{"compound": "AlMe2Cl adsorbed on amorphous Al2O3 with 7.2 OH per nm²", "system": "undissociated, 0.90 molecules/nm²", "method": "RPA@PBEsol//r2SCAN+rVV10", "remark": "not checked against measurements; one small patch, and a learned potential made the glass; counts from the monomer, though the vapour can be largely dimers; the surface is metastable, as it has a lower form; a bond of the surface opens", "energy of adsorption, negative when adsorption is favorable [eV]": -2.01}
{"compound": "Ni(PF3)4 adsorbate on the (101) surface of α-cristobalite SiO2 with a single silanol coverage of 4.9 per nm²", "system": "undissociated, 0.61 molecules/nm²", "method": "HSE06-D3//r2SCAN+rVV10", "remark": "the same calculation in r2SCAN+rVV10 missed its lab check", "energy of adsorption, negative when adsorption is favorable [eV]": -0.75}
{"compound": "GeH4 adsorbed on Si(100)-(2×1), with one OH and one H on each dimer, and every OH on the same side of the row", "system": "coverage 0.85 per nm², intact", "method": "rev-vdW-DF2//r2SCAN+rVV10", "remark": "not checked against measurements", "energy of adsorption, negative when adsorption is favorable [eV]": -0.23}
{"compound": "adsorbed acacH on Mo(321)", "system": "Hacac: acetylacetone (enol)", "method": "rev-vdW-DF2", "remark": "this method missed its lab check", "E_ad (negative = bound) [eV]": -2.89, "E_f [CH4(g)/H2O(g)/H2(g) reference] [eV]": 2.40}
{"compound": "aniline adsorbed on bare Si0.5Ge0.5(100), with buckled dimers (p(2×2))", "system": "undissociated, 0.82 molecules/nm²", "method": "rev-vdW-DF2//r2SCAN+rVV10", "remark": "the same calculation in r2SCAN+rVV10 missed its lab check; one random arrangement of the alloy", "energy of adsorption, negative when adsorption is favorable [eV]": -1.38}
{"compound": "B2H6 adsorbed on OH-terminated amorphous HfO2 (6.7 OH nm⁻²)", "system": "undissociated, 0.84 molecules/nm²", "method": "ωB97M-V//r2SCAN+rVV10", "remark": "not checked against measurements; one small patch, and a learned potential made the glass", "energy of adsorption, negative when adsorption is favorable [eV]": -0.63}
{"compound": "WCl5 adsorbed on amorphous Si3N4 with 4.3 NH2 and 4.3 NH per nm²", "system": "coverage 0.86 per nm², intact", "method": "r2SCAN+rVV10", "remark": "not checked against measurements; one small patch, and a learned potential made the glass; the surface is metastable, as it has a lower form; a bond of the surface opens", "energy of adsorption, negative when adsorption is favorable [eV]": -2.28}
{"compound": "SiH4 adsorbed on Cl-terminated Ge(111), with one Cl on each top Ge atom", "system": "undissociated, 0.80 molecules/nm²", "method": "RPBE-D3//r2SCAN+rVV10", "remark": "not checked against measurements", "energy of adsorption, negative when adsorption is favorable [eV]": -0.15}
{"compound": "Al(C2H5)F2 on the mixed aluminum/iridium-terminated IrAl (110) surface", "method": "optB88-vdW//rev-vdW-DF2", "remark": "the same calculation in rev-vdW-DF2 missed its lab check", "E_ad (negative = bound) [eV]": -2.24, "formation energy referenced to solid Al and gas-phase CH4, HF and H2 [eV]": -3.79}
{"compound": "ring-closed C(CH(CH3)2)CH2CH2C(CH3)CHCH adsorbed on ruthenium (10-11)", "method": "r2SCAN+rVV10//rev-vdW-DF2", "remark": "the same calculation in rev-vdW-DF2 missed its lab check; some starts fell apart, so it may be short-lived", "E_ad (negative = bound) [eV]": -3.41, "E_f (vs. CH4(g), H2(g)) [eV]": 6.42}
{"compound": "NH3 on the unpassivated, Ti-terminated (111) surface of TiN", "system": "undissociated, 1.08 molecules/nm²", "method": "vdW-DF2", "remark": "the same calculation in r2SCAN+rVV10 missed its lab check", "energy of adsorption, negative when adsorption is favorable [eV]": -0.96}
{"compound": "SiI2* on Si-terminated C54-TiSi2(111)", "method": "rev-vdW-DF2", "remark": "this method missed its lab check; some starts fell apart, so it may be short-lived", "E_ad (negative = bound) [eV]": -2.22, "E_f [HI(g)/SiH4(g)/H2(g) reference] [eV]": -2.31}
{"compound": "GeH4 adsorbed on bare bixbyite In2O3(111)", "system": "coverage 0.56 per nm², intact", "method": "ωB97M-V//r2SCAN+rVV10", "remark": "not checked against measurements; at best metastable, as a reacted form is lower in r2SCAN+rVV10", "energy of adsorption, negative when adsorption is favorable [eV]": -0.46}